PBEsol run on InVSe4 (space group P21/c), spins alternating (001) planes finished: volume = 21 Å³ per atom
LDA run on Na2TaNbO6 (space group No. 123), +3.6% uniaxial strain along [110] finished: volume = 12 Å³ per atom